Computed values

Crystal	measured	Method	Calculated energy band gap [eV]
cinnabar-type HgTe	HgTe (phase not stated): band gap = 0.0 eV (zero-gap material)	GW (G0W0 from PBE)	0.7
cubic KCdF₃	-	LDA (VWN)	2.8